DFT results

GGA-PBEsol predicts that Si at the Σ5 symmetric tilt grain boundary on the (210) plane with [001] tilt axis in fcc Rh (1 solute atom per 0.81 nm²) (remark: the same calculation in r2SCAN missed its lab check) has a segregation energy from a substitutional site in bulk Rh (negative if bound) (most stable site) of -0.95 eV.